GaN, vacant N site complexed with a Fe-on-Ga substitution (Va_N–Fe_Ga), charge +1, spin 5/2, about Cs symmetry, nucleus: Ga with 4 N at 1.94 to 1.97 Å, 3.18 Å from the atom with the most spin, mean of 2 alike by r²SCAN on HSE06 geometries (remark: the isotropic part lacks core polarization; in a test radical the isotropic part was over 25% off the all-electron value) => ⁶⁹Ga isotropic hyperfine coupling 8.90 MHz, axial hyperfine coupling constant b of ⁶⁹Ga (with A∥ = a + 2b) 1.18 MHz